At the r²SCAN+rVV10 level, Ba6SeS5 [C2/m] shows a mean Bader basin volume V_Bader of Ba of 27.9 Å3, a mean Bader basin volume V_Bader of Se of 41.8 Å3 and a mean Bader basin volume V_Bader of S of 37.9 Å3.

According to DFT-r2SCAN, MgHf2Pd2 [P4/mbm] has a mean Bader basin volume V_Bader of Mg of 7.4 Å3, a mean Bader basin volume V_Bader of Hf of 16.4 Å3 and a mean Bader basin volume V_Bader of Pd of 27.2 Å3.

At the DFT-r2SCAN level, SrMgPt [Pnma] shows a mean Bader basin volume V_Bader of Sr of 19.6 Å3, a mean Bader basin volume V_Bader of Mg of 8.5 Å3 and a mean Bader basin volume V_Bader of Pt of 43.9 Å3.

At the r²SCAN+rVV10 level, K3TlIn2Cl6 [C2/m] shows a mean Bader basin volume V_Bader of K of 21.1 Å3, a mean Bader basin volume V_Bader of Tl of 32.4 Å3, a mean Bader basin volume V_Bader of In of 31.5 Å3 and a mean Bader basin volume V_Bader of Cl of 35.9 Å3.

According to DFT-r2SCAN, Ba6Au5P [Immm] has a mean Bader basin volume V_Bader of Ba of 27.1 Å3, a mean Bader basin volume V_Bader of Au of 35.7 Å3 and a mean Bader basin volume V_Bader of P of 35.6 Å3.

According to DFT-r2SCAN, Ra2MoO3F4 [Cc] has a mean Bader basin volume V_Bader of Ra of 26.9 Å3, a mean Bader basin volume V_Bader of Mo of 8.7 Å3, a mean Bader basin volume V_Bader of O of 14.7 Å3 and a mean Bader basin volume V_Bader of F of 15.1 Å3.

At the DFT-r2SCAN level, Sr4Pt3Ag [Pmm2] shows a mean Bader basin volume V_Bader of Sr of 20.2 Å3, a mean Bader basin volume V_Bader of Pt of 35.2 Å3 and a mean Bader basin volume V_Bader of Ag of 32.6 Å3.

According to DFT-r2SCAN, Ca6Au3Zn [P2_1/m] has a mean Bader basin volume V_Bader of Ca of 17.6 Å3, a mean Bader basin volume V_Bader of Au of 48.5 Å3 and a mean Bader basin volume V_Bader of Zn of 40.1 Å3.